With PBE, we obtain for SrPbCd4O6 in Cmmm (remark: doubtful: the gap is so narrow that the bands may be inverted) an electron effective mass of 0.24 m_e. With GFN1-xTB (tight binding), we obtain for HfTi5C3N3 in Pm a bulk modulus of 230 GPa.